Calculated properties

We ran LAK on r²SCAN geometries on a Zn atom (bonded to 4 O and 1 H; to 5 O without the defect; 2.15 Å from the defect) at an O vacancy holding one H (charge +1; as H on metal; the missing O was bonded to 1 In, 2 Ga and 1 Zn; nearest metals Ga at 1.8 Å, Zn at 2.1 Å, In at 2.3 Å, Ga at 2.3 Å and Ga at 3.4 Å) in amorphous InGaZnO4 (remark: such values missed their lab check; a learned potential made the glass) and found that its quadrupole coupling C_Q of ⁶⁷Zn is 29.7 MHz.
When boron-doped wurtzite Al0.67Sc0.33N (8.33% of cation sites) (fully relaxed, single Al28Sc16B4N48 SQS) is calculated with GGA-PBEsol (remark: the same calculation in r2SCAN+rVV10 missed its lab check), the optical permittivity perpendicular to c is 5.59 and the optical permittivity along c is 5.90.
When the reaction N-H* + HfCp2Me2 → N-Hf(C5H5)2Me* + CH4 (HfCp2Me2 = bis(cyclopentadienyl)dimethylhafnium) on amorphous Si3N4 surface with 4.3 NH2 nm⁻² and 4.3 NH nm⁻² (lateral cell area: 1.16 nm²) is calculated with ωB97M-V//r²SCAN+rVV10 (remark: r2SCAN+rVV10 missed its lab check on barriers; its edge-sharing tetrahedra may be unusually reactive; one patch of a glass that a learned potential made; the slab has a lower form), the activation barrier (from the adsorbed state) is 1.11 eV and the transition-state energy (relative to the separated reactants) is 0.13 eV.
When a pair of neutral V and Tl atoms in vacuum (state: lowest found, energy reference: free atoms) is calculated with scalar-relativistic ωB97M-V (remark: not checked against measurements; lacks spin-orbit coupling, which matters here), the interaction energy (1 Å apart) is 181.2 eV, the interaction energy (1.1 Å apart) is 119.6 eV, the interaction energy (1.2 Å apart) is 80.57 eV, the interaction energy (1.3 Å apart) is 54.59 eV, the interaction energy (1.4 Å apart) is 36.90 eV and the interaction energy (1.5 Å apart) is 24.90 eV.
We ran LAK on r²SCAN geometries on an In atom (bonded to 5 O; to 6 O without the defect; 2.54 Å from the defect) at an O vacancy holding one H (charge +1; as H on metal; the missing O was bonded to 3 In and 1 Ga; nearest metals Ga at 1.9 Å, In at 2.2 Å, In at 2.5 Å, In at 2.8 Å and In at 3.2 Å) in amorphous In-Ga-O with In:Ga = 1:1 (remark: such values missed their lab check, which had only other elements; a learned potential made the glass) and found that its quadrupole coupling C_Q of ¹¹⁵In is -138 MHz.
We ran CCSD(T)//PBE0-D3(BJ) on the gas-phase reaction [AlMe2(OtBu)]2 → 2 AlMe2(OtBu) (remark: not checked against measurements) and found that its dissociation enthalpy at 298 K is 263.1 kJ/mol.
When the second transition state in the aqueous oxidation of the Si-Si bond of Si(SiH3)(OH)2-SiH3 (a cluster model of silicon) by H2O2 with H3O⁺ (3 further explicit waters, etchant at 1 mol/L, its parts already together, multistep oxidation; at this point: Si-O forms, Si-Si breaks, O-O breaks and 3 H transfers) is calculated with ωB97M-V/SMD//B3LYP-D4, the Si-Si Wiberg bond order (bond to the leaving group) is 0.71, the intrinsic atomic orbital charge on the central Si is 1.17 e and the intrinsic atomic orbital charge on the leaving Si is 0.28 e.
We ran r²SCAN with semicore states on an O atom (bonded to 4 In at 2.08 to 2.59 Å) in amorphous In-Zn-O with In:Zn = 5:1 (defect-free, melt-quenched sample 1) (remark: such values missed their lab check; a learned potential made the glass) and found that its quadrupole coupling C_Q of ¹⁷O is -4.24 MHz.
We ran binary-encounter-Bethe (BEB) theory on Hartree-Fock orbitals with an ωB97M-V threshold on gaseous Co(allyl) (name: (allyl)cobalt) (remark: not checked against measurements; its ionization threshold is unsure; Hartree-Fock's electronic state may differ from DFT's) and found that its total electron-impact ionization cross section at 50 eV is 10.6 Å², its total electron-impact ionization cross section at 70 eV is 11.2 Å², its total electron-impact ionization cross section at 100 eV is 11.1 Å², its total electron-impact ionization cross section at 200 eV is 9.30 Å², its total electron-impact ionization cross section at 500 eV is 5.82 Å² and its total electron-impact ionization cross section at 1000 eV is 3.65 Å².
We ran transition-state theory on r²SCAN+rVV10 on the reaction HfCp(NMe2)3 → C11H22HfN3* + H* (by C-H scission; HfCp(NMe2)3 = (cyclopentadienyl)tris(dimethylamido)hafnium) at a full inhibitor layer of CF3COOH (bound by CF3COOH → C2O2F3* + ½ H2; 6.1 per nm²) on clean Cu(111) (1.48 nm² slab cell, gas phase at 10 Pa) (remark: not checked against measurements; a higher saddle may lie on the way; a surface atom is drawn up, over an unknown barrier; an unconfirmed saddle; the inhibitors move aside, over an unknown barrier; with estimated vibrations) and found that its log10 of the reverse rate constant in s⁻¹ (250 °C) is 6.7 and its log10 of the reaction probability per collision (250 °C) is -24.3.
When a cerium-for-lithium substitution (Ce_Li) in ferroelectric LiNbO3 is calculated with r²SCAN with HSE06 band edges (remark: less sure for a partly filled d or f shell; the host's gap is unsure; not checked against measurements), the transition level above valence band (+3/+2) is 3.17 eV and the transition level below conduction band (+3/+2) is 1.86 eV.
When an As dangling bond (backed by one As, one Ga and one In) with O in place of the As near the interface of Al2O3 on As-terminated In0.5Ga0.5As(001) (depth 0.9 Å in the In0.5Ga0.5As, upper As-terminated (001) face against Al2O3, interface 1) is calculated with TASK (remark: one site in one model; a metastable level in HSE06; the same calculation in HSE06 missed its lab check), the transition level above valence band of In0.5Ga0.5As (0/-1) is 0.07 eV.
When a nitrogen-for-oxygen substitution (N_O) in HfO2 (Pca21, orthorhombic) (4a site, nearest neighbours 3 Hf + 1 O, d_avg = 2.21 Å) is calculated with r²SCAN with HSE06 band edges (remark: this method missed its lab check on levels), the zero phonon line (electron capture at charge 0) is 3.76 eV, the relaxation energy (electron capture at charge 0) is 1.08 eV, the mean phonon energy (electron capture at charge 0) is 52 meV, the lower bound on the Huang Rhys factor (electron capture at charge 0) is 20.9, the classical barrier to nonradiative capture (electron capture at charge 0) is 1.67 eV and the emission width at 300 K (electron capture at charge 0) is 0.64 eV.
When a Ga atom (bonded to 4 O at 1.83 to 1.95 Å; at the interface) in a stack of a-Al2O3-coated a-InGaZn4O7 is calculated with HSE06 ΔSCF (remark: atoms' shifts narrowly missed their lab check; one small model of the interface), the core-level Ga 2p binding-energy shift (relative to the mean line inside the amorphous InGaZn4O7) is 0.96 eV.
When an F atom (bonded to C, and to Mo of the surface; one of 3 alike) of intact adsorbed hexafluorobutadiene on p(2×1)-O/Mo(110) (0.5 ML, threefold hollow) (surface coverage 0.89 nm⁻²) is calculated with RPBE ΔSCF on r²SCAN+rVV10 geometries (remark: its lab check passed, but had no case like this; a bond of the surface opens), the core-level F 1s binding energy (from the Fermi level, calibrated to one measured line) is 685.85 eV.
When the gas-phase reaction Ti(NMe2)3(dmp) → Ti(NMe2)3 + dmp (dmp: 3-dimethylaminopropyl) is calculated with CCSD(T)//PBE0-D3(BJ) (remark: not checked against measurements), the bond dissociation enthalpy at 298 K is 297.7 kJ/mol.
We ran PBEsol on rescaled r²SCAN geometries on a free-standing 0.43 nm diameter [110] nanowire of W (Im-3m) (4 atoms per repeat, 300 K, current along the wire) (remark: not checked against measurements) and found that its ballistic conductance is 3.02 G₀, its ballistic conductance per cross-sectional area is 1.66 ×10¹⁵ S/m², its ratio to the bulk's ballistic conductance per area is 1.83 and its ratio to the bulk's conductivity (at the same constant relaxation time) is 1.22.
We ran RPBE//rev-vdW-DF2 on the reaction [CH3][N]1[Si]2[N]([CH3])[C]12[CH3]* → cyclo[C(CH3)N(CH3)SiN(CH3)]* on Ir(111) (remark: not checked against measurements) and found that its reaction energy (each species adsorbed separately) is 1.43 eV.
When a supported In_5 cluster on a graphene sheet (no reaction with the surface) is calculated with GGA-PBEsol (remark: the same calculation in r2SCAN+rVV10 missed its lab check), the energy of the heaped or upright form less the flat-lying form is -0.15 eV.
When CNH2* → NH2* + C* on Ru(10-11) is calculated with harmonic transition-state theory on RPBE//rev-vdW-DF2, the log10 of the forward rate constant in s⁻¹ (200 °C) is 2.3, the log10 of the forward rate constant in s⁻¹ (300 °C) is 4.3, the log10 of the forward rate constant in s⁻¹ (400 °C) is 5.7 and the log10 of the backward rate constant in s⁻¹ (300 °C, per site at unit coverages) is -1.7.
When ML SnS (SnS structure) (subjected to +4% biaxial strain, after structural optimization of a polar input geometry) is calculated with r²SCAN+rVV10 (remark: not checked against measurements), the 2D stress along the armchair axis (positive if tensile) is 1.07 N/m and the 2D stress along the zigzag axis (positive if tensile) is 1.98 N/m.
We ran r²SCAN+rVV10 on the Al-terminated θ-CuAl2(110) / one sheet of graphene / Al-terminated θ-CuAl2(110) junction (stacking order bottom→top, 1:4:1 surface-cell matching, strains up to 1.3%, each layer's close-packed direction rotated by 28°, then 28°, relative to the one beneath, sheet aligned by its zigzag rows) (remark: the same calculation in r2SCAN missed its lab check; an idealized interface) and found that its work of adhesion (between the graphene and the upper CuAl2) is 0.41 J/m².
When Si–O bond cleavage in Si(OH)F2-OSiH3 (a cluster model of SiO2) by H2O2 in aqueous solution with the reagent's O–O bond left intact (3 extra explicit H2O, [etchant] = 1 M, associative pathway) is calculated with PBE0-D3(BJ)/SMD//B3LYP-D4 (remark: this method missed its lab check; the change with temperature is unreliable), the log10 of the Eyring rate per bond in s⁻¹ (80 °C, 1 mol/L of etchant) is 0.7.
We ran a collision-limit estimate on CCSD(T)//PBE0-D3(BJ) on the gas-phase reaction AlEt → Al + Et (remark: not checked against measurements) and found that its log10 of an upper bound on the high-pressure rate constant in s⁻¹ (200 °C) is -12.8, its log10 of an upper bound on the high-pressure rate constant in s⁻¹ (300 °C) is -7.6 and its log10 of an upper bound on the high-pressure rate constant in s⁻¹ (400 °C) is -4.0.